{"formula": "1L-SnSe in the SnS-type phase", "case": "at +2% strain along the armchair axis with the other axis held, in a form that is relaxed from a start with the two planes slid opposite ways, and the metals close together between the chalcogens, on the polar form's lattice", "xc": "DFT-LDA", "remark": "not checked against measurements", "energy measured from that of the polar phase [meV per 4-atom cell]": 303.35}
{"formula": "monolayer PbGeSSe in the SnS structure (Ge, Se above, Pb, S below)", "case": "nonpolar reference, fully relaxed", "xc": "DFT (PBEsol)", "remark": "not checked against measurements", "energy measured from that of the polar phase [meV per 4-atom cell]": 22.59}
{"formula": "an SnS-type monolayer of PbSnS2 (Sn and S above, Pb and S below)", "case": "in a form with the polar displacement turned along the zigzag axis, on the polar form's lattice", "xc": "DFT (PBEsol)", "remark": "not checked against measurements", "energy measured from that of the polar phase [meV per 4-atom cell]": 1.44}
{"formula": "monolayer SnS in the SnS-type structure", "case": "at -2% strain along the zigzag axis with the other axis held, in a form that is relaxed from a start with the two planes slid opposite ways, and the metals close together between the chalcogens, on the polar form's lattice", "xc": "DFT-LDA", "remark": "not checked against measurements", "energy measured from that of the polar phase [meV per 4-atom cell]": 464.43}
{"formula": "an SnS-type monolayer of PbSnSSe (Sn and Se above, Pb and S below)", "case": "in a form with no polar shift, on the polar form's lattice", "xc": "r2SCAN meta-GGA", "remark": "not checked against measurements", "energy measured from that of the polar phase [meV per 4-atom cell]": 21.32}
{"formula": "SnS-type monolayer of Ge₂STe (Ge and S above, Ge and Te below)", "case": "with the ferroelectric distortion removed, ferroelectric-phase lattice kept", "xc": "r2SCAN+rVV10", "remark": "not checked against measurements; the gap closes away from the polar form, so it's sensitive to the k-mesh", "energy measured from that of the polar phase [meV per 4-atom cell]": 496.58}
{"formula": "an SnS-type monolayer of PbGeS2 (Ge and S above, Pb and S below)", "case": "in a form with the polar displacement turned along the zigzag axis, on the polar form's lattice", "xc": "DFT-LDA", "remark": "not checked against measurements", "energy measured from that of the polar phase [meV per 4-atom cell]": 69.78}
{"formula": "SnS-type monolayer of SiGeSe₂ (Si and Se above, Ge and Se below)", "case": "nonpolar reference, fully relaxed", "xc": "r2SCAN meta-GGA", "remark": "not checked against measurements; the gap closes away from the polar form, so it's sensitive to the k-mesh", "energy measured from that of the polar phase [meV per 4-atom cell]": 257.92}
{"formula": "1L-SnTe in the SnS-type phase", "case": "at +2% strain along the zigzag axis with the other axis held, in a form with no polar shift, on the polar form's lattice", "xc": "r2SCAN meta-GGA", "remark": "not checked against measurements", "energy measured from that of the polar phase [meV per 4-atom cell]": 47.43}
{"formula": "an SnS-type monolayer of PbSe", "case": "in a form with no polar shift, on its own relaxed lattice", "xc": "r2SCAN meta-GGA", "remark": "not checked against measurements; it has no polar well", "energy measured from that of the polar phase [meV per 4-atom cell]": 0.00}